A surface O atom (bonded to 3 Zr, and to Zn of the adsorbate; 0.3 Å below the adsorbate-free surface's top heavy atom) beside the adsorbed product of the step ZnEt* → Zn* + Et* (earlier: ZnEt2 dissociates at its bond to Et) on bare, unpassivated (-111) surface of the monoclinic polymorph of ZrO2 (at a coverage of 0.75/nm²) was studied in r2SCAN+rVV10 (remark: the product may have lower forms), where its shortest O–Zr bond length equals 2.15 Å, its d_max(O–Zr) equals 2.35 Å and its substrate–adsorbate bond distance d(O–Zn) equals 2.12 Å.